triclinic ZnGa2Te3Se in P1; r²SCAN (remark: signs depend on the cell's orientation); second-harmonic coefficient (d12) -5.58 pm/V; second-harmonic coefficient (d31) 4.75 pm/V; second-harmonic coefficient (d23) -4.64 pm/V; second-harmonic coefficient (d33) -0.07 pm/V
orthorhombic AgZnPS4 in Pna21; r²SCAN (remark: signs depend on the cell's orientation); second-harmonic coefficient (d33) 19.9 pm/V; second-harmonic coefficient (d31) -10.5 pm/V; second-harmonic coefficient (d32) -8.69 pm/V
MgCdSe2 in Cm; r²SCAN (remark: signs depend on the cell's orientation); second-harmonic coefficient (d31) -7.72 pm/V; second-harmonic coefficient (d11) -5.37 pm/V; second-harmonic coefficient (d12) 5.30 pm/V; second-harmonic coefficient (d33) 4.84 pm/V; second-harmonic coefficient (d32) 2.97 pm/V; second-harmonic coefficient (d13) -0.97 pm/V
BaCa3Si10O6N12 in P1; r²SCAN (remark: signs depend on the cell's orientation); second-harmonic coefficient (d12) -0.38 pm/V; second-harmonic coefficient (d23) -0.11 pm/V; second-harmonic coefficient (d16) 0.11 pm/V; second-harmonic coefficient (d22) -0.03 pm/V
tetragonal Ga2TeSe2 in I41md; r²SCAN (remark: signs depend on the cell's orientation); second-harmonic coefficient (d33) 15.2 pm/V; second-harmonic coefficient (d31) -3.85 pm/V
Hg3S2F2 in I213; r²SCAN (remark: signs depend on the cell's orientation); second-harmonic coefficient (d14) -0.62 pm/V
MgZnTeSe in R3m; r²SCAN (remark: signs depend on the cell's orientation); second-harmonic coefficient (d22) 17.7 pm/V; second-harmonic coefficient (d33) -16.2 pm/V; second-harmonic coefficient (d31) 8.04 pm/V
orthorhombic FeAsP in Pmn21; r²SCAN (remark: signs depend on the cell's orientation); second-harmonic coefficient (d32) 39.7 pm/V; second-harmonic coefficient (d31) 34.7 pm/V; second-harmonic coefficient (d33) 28.1 pm/V